At the r2SCAN level, Ru2La2GeSi [#99] (at 4 GPa) (remark: without LO-TO splitting) shows a highest Γ-point phonon frequency of 352 1/cm. At the PET-MAD-S 1.6 (machine-learned potential) level, Ga7P5Sb2 [#160] (remark: without LO-TO splitting) shows a highest Γ-point phonon frequency of 380 1/cm. According to SevenNet-l3i5 (machine-learned potential), BiCu2LaO2Te2 [#99] (remark: without LO-TO splitting) has a highest Γ-point phonon frequency of 366 1/cm. At the PBEsol level, Sn2PbSi5 (tin lead silicide) [#111] (uniaxially strained by -1.5% along [001]) (remark: without LO-TO splitting) shows a highest Γ-point phonon frequency of 423 1/cm. At the PBEsol level, HfMoN (hafnium molybdenum nitride) [#129] (remark: without LO-TO splitting) shows a highest Γ-point phonon frequency of 591 1/cm. At the r2SCAN level, In2SnS (indium tin sulfide) [#122] (uniaxially strained by +1.5% along [110]) (remark: without LO-TO splitting) shows a highest Γ-point phonon frequency of 223 1/cm. According to r2SCAN, Cd5ZnS6 (cadmium zinc sulfide) [#156] (remark: without LO-TO splitting) has a highest Γ-point phonon frequency of 326 1/cm. According to HSE06, CdCa2SO6 [#148] (remark: without LO-TO splitting) has a highest Γ-point phonon frequency of 800 1/cm.